Computed values

[r²SCAN+rVV10] Ge(100)-(2×1), with one F on each dimer atom, etch step (*Ge)2(*GeF)GeF + H2O(g) + H2O(g) → (*Ge)2(*GeF)Ge(OH) + HF(g) + H2O(g) (H2O replacing F, with a second H2O as the proton's relay), 1.28 nm² cell: length of the newly formed Ge–O bond in the product = 1.77 Å
[r²SCAN+rVV10] LiF(100), ligand transfer F* + B(NMe2)3 → NMe2* + BF(NMe2)2, which hands NMe2 to a top Li atom (originally bonded to 5 F), 1.18 nm² cell (remark: a surface atom is also pulled from its site; the product has a lower form): ΔZPE of reaction (separated reactants → separated products) = 0.04 eV